Simulation summary

When C14H18Cu2Cl4N2 in C2/m, no. 12 (in the C14H18Au2Cl4N2 lattice) is calculated with PBEsol+D3(BJ), the calculated energy gap is 0.24 eV.